Computed values

adsorbed Zr(C2H5)Br3 on the Al-terminated ZrAl3(110) slab in the D0₂₃ structure / rev-vdW-DF2 / q_ads (Bader) -1.41 e / adsorption-induced work function shift Δφ for a surface area of 1.47 nm² per adsorbate -0.04 eV / highest-frequency harmonic mode of the adsorbate 2997 1/cm
hydroxylated α-cristobalite SiO2(101) (single silanols, 4.9 OH/nm²), band of the rock of CH3 bonded to C (mixed with the rock of CH2 bonded to C and O; the 3rd highest in wavenumber of 3 such; 3 modes per cell) at the reacting site after the step O-H* + Hf(OEt)4 → O-Hf(OEt)3* + EtOH, in-plane cell area of 1.6 nm² / PBEsol (remark: not checked against measurements; the product may have lower forms; rough, from few k-points) / absolute IR intensity A per cell (E ∥ surface, both directions summed) 1.9 km/mol
polar o-ZrO2 co-doped on the cation sublattice with Sc (12.5%) and Mo (6.25%), no applied stress, one quasirandom Zr26Sc4Mo2O64 supercell, single-domain homogeneous reversal by way of the T phase (P4_2/nmc) / r²SCAN+rVV10 / V/N_cation at the transition state 33.96 Å^3 / calculated band-gap energy (at the transition state) 2.3 eV
reaction Hf(N(CH3)2)3(Cp)* → Hf(CH3NCH2)(N(CH3)2)2(Cp)* + H* on Hf/N-terminated HfN(100) / harmonic transition-state theory on RPBE//rev-vdW-DF2 / log10 of the site-normalized backward rate constant in s⁻¹ at unit coverages, 300 °C -8.7 / log10 γ at 300 °C, γ = reaction probability per gas-surface collision -27.0
Hacac adsorbed on Al/Cu-terminated θ-CuAl2(101), Hacac: acetylacetone (enol) / RPBE//rev-vdW-DF2 (remark: the same calculation in rev-vdW-DF2 missed its lab check) / binding energy to the surface (negative if bound) 0.23 eV / formation energy w.r.t. CH4(g) + H2O(g) + H2(g) 6.35 eV
a single In adatom on Pd(111) / r²SCAN+rVV10 (remark: this method missed its lab check on barriers; the slab's magnetism may be an artefact) / lowest-barrier direction's hop activation energy 0.105 eV
a-InZnO (In:Zn = 2:1), O atom (bonded to 2 In and 2 Zn; to 1 In and 2 Zn without the defect; 2.92 Å from the defect) at two interstitial H from a split H2 (charge 0; as one H on metal and a hydroxyl; the metals nearest to either H are Zn at 1.6 Å, Zn at 2.4 Å, In at 2.5 Å, Zn at 2.6 Å and In at 2.7 Å) / LAK on r²SCAN geometries (remark: such values missed their lab check; a learned potential made the glass) / ¹⁷O C_Q 0.81 MHz
tetragonal SrTiO3 in I4/mcm, Os on Ti's site, charge 0, spin 1, about C1 symmetry, nucleus: O with 1 Os at 1.94 Å, 1 Ti at 2.00 Å and 3 Sr at 2.68 to 2.78 Å, 1.94 Å from the atom with the most spin / DD-PBE0 on HSE06 geometries (remark: some of the distortion may be the host's own) / isotropic hyperfine parameter a for ¹⁷O -2.80 MHz / ¹⁷O anisotropic HFCC A_aniso (A∥ = A_iso + 2A_aniso) 6.17 MHz / ¹⁷O NQCC -3.21 MHz / N↑ − N↓ in the atom's Voronoi cell 0.162 electrons